Within r²SCAN, rhombohedral AgCu4Sr (space group R3m, no. 160) is found to have an E_form of 0.06 eV atom⁻¹.

Ge2BiNbO6 (space group R3) was studied in r²SCAN (remark: doubtful: it includes the strain energy of another functional's geometry), where its E_form equals -1.66 eV atom⁻¹.

monoclinic Sn4GeSi3 (space group Cm, no. 8) was studied in PBEsol, where its E_form equals 0.12 eV atom⁻¹.

rhombohedral Sn2ZnMnO6 (space group R3, no. 146) was studied in PBEsol, where its E_form equals -1.55 eV atom⁻¹.

tetragonal VTa2C3 (space group P4/mmm, no. 123) was studied in LDA (remark: doubtful: it includes the strain energy of another functional's geometry), where its E_form equals -0.57 eV atom⁻¹.

scheelite VScO4 was studied in HSE06, where its E_form equals -2.97 eV atom⁻¹.

Nb4C2SnS (space group P-6m2) was studied in PBEsol, where its E_form equals -0.75 eV atom⁻¹.

Within LDA, rhombohedral BaSeSO6 (space group R3, no. 146) is found to have an E_form of -1.48 eV atom⁻¹.

orthorhombic AlGaMg6 (space group Amm2, no. 38) was studied in r²SCAN, where its E_form equals 0.00 eV atom⁻¹.

tetragonal Au2SrGe2 (space group I4/mmm, no. 139) was studied in r²SCAN, where its E_form equals -0.45 eV atom⁻¹.

tetragonal Cu4Pt2Ba (space group I4/mmm, no. 139) was studied in mBEEF, where its E_form equals -0.20 eV atom⁻¹.

tetragonal Pt5AgTa2 (space group P4/mmm, no. 123) was studied in PBEsol, where its E_form equals -0.58 eV atom⁻¹.

Within HSE06, Zn3In2O6 (space group R3m) is found to have an E_form of -1.51 eV atom⁻¹.

Within vdW-DF-cx, CrAu2Pd (space group P4/mmm) is found to have an E_form of 0.00 eV atom⁻¹.

MgHgCd2Te4 (space group Cm) was studied in r²SCAN, where its E_form equals -0.59 eV atom⁻¹.

Within LDA, rhombohedral GeIn2Te4 (space group R-3m, no. 166) is found to have an E_form of -0.21 eV atom⁻¹.

Cd2Hg3Zn3S8 (space group P3m1) was studied in optPBE-vdW, where its E_form equals -0.55 eV atom⁻¹.

Within LDA, trigonal Ga5InAs6 (space group P3m1, no. 156) (remark: doubtful: it includes the strain energy of another functional's geometry) is found to have an E_form of -0.27 eV atom⁻¹.

Within HSE06, trigonal Ni2CoSi6 (space group P-3m1, no. 164) (remark: doubtful: it includes the strain energy of another functional's geometry) is found to have an E_form of -0.39 eV atom⁻¹.

trigonal Ga3Al3P2Bi4 (space group P3m1, no. 156) was studied in r²SCAN, where its E_form equals -0.09 eV atom⁻¹.

Within optB88-vdW, rhombohedral InCu2Ba (space group R-3m, no. 166) is found to have an E_form of -0.20 eV atom⁻¹.

tetragonal Ni2MoSi2 (space group P4/mbm, no. 127) was studied in SOGGA11, where its E_form equals -0.29 eV atom⁻¹.

tetragonal AgScSe2 (space group P-421m, no. 113) was studied in PBEsol, where its E_form equals -1.08 eV atom⁻¹.

tetragonal GaAlIn2Se4 (space group I-42m, no. 121) was studied in SCAN+rVV10, where its E_form equals -0.69 eV atom⁻¹.